Computed values

- Sn2HfSe6 (space group C2/m), two-dimensional (2D) nanosheet, 2-layer slab: r2SCAN+rVV10 ionization potential 6.2 eV
- ordered GaP0.5As0.25Sb0.25 (space group Cm), (010)-oriented surface, 6.0 Å thick: HSE06@PBE ionization potential 5.4 eV
- Al2GaSb3 (space group P3m1), (11-20)-oriented surface, 6.6 Å thick: GGA-PBE ionization potential 4.8 eV
- AlGaInN3 (space group Cm), (010)-oriented surface, 9.7 Å thick: HSE06@PBE ionization potential 6.3 eV
- HfZrSe4 (space group C2/m), sheet, 1 layer: HSE06@PBE ionization potential 6.0 eV
- ZrO2 (zirconia) (space group P42/nmc), (100)-oriented surface, 10.8 Å thick: r²SCAN (remark: doubtful: the cells may differ in a second way, such as a distortion that only some of them made, so their differences needn't come from the stated change) ionization potential 6.1 eV
- ordered GeSb2Se0.5Te3.5 (space group Cm), two-dimensional (2D) nanosheet, 1 layer thick: HSE06@PBE (remark: doubtful) ionization potential 5.2 eV
- SiC (silicon carbide) (space group P-6m2), two-dimensional (2D) nanosheet, 3-layer slab: rev-vdW-DF2 ionization potential 5.1 eV [measured: SiC (cubic, F-43m): ionisation energy = 7 eV (photoemission threshold)]